Computed values

1. substitutional Mo on Si sites at the MoSi2(110)/TiN(111) interface (tetragonal MoSi2, Ti-terminated TiN), TiN strained 0.9% and 0.6% to fit a 4:9 surface-cell match at 0.1°, antisite density one per 0.71 nm²: DFT (r2SCAN) (remark: not checked against measurements; an idealized interface, with no sites tried inside the TiN; the conductor would break within itself first) ΔE_seg (free surface) for an antisite atom moving from a bulk MoSi2 substitutional site onto the MoSi2 fracture surface, negative if bound -3.04 eV
2. S substituting for Mo at the coincidence interface of tetragonal MoSi2(110) with Si-terminated 3C-SiC(111), areal solute density 1/0.71 nm⁻², commensurate 4:9 surface cells, θ = 0.1°, ε(SiC) = -2%, -2.3%: DFT (r2SCAN) (remark: not checked against measurements; an idealized interface, with no sites tried inside the SiC; includes a transfer of charge that parted faces wouldn't have) FS segregation energy on the SiC side of the fracture with respect to substitutional solute in bulk MoSi2 (negative favors segregation) -6.89 eV